{"formula": "ScInGa₂N₄", "sg": "P1", "xc": "SCAN", "remark": "doubtful: it includes the strain energy of another functional's geometry", "formation energy referenced to the Cm phases of InGaN₂ and ScGaN₂ [meV atom⁻¹]": 4.010}